formula & space group & theory & B$_{0}$ [GPa] \\
\hline
Al$_{2}$Se$_{5}$ & C2/m & PET-MAD-S 1.6+D3(BJ) (machine-learned potential) & 22 \\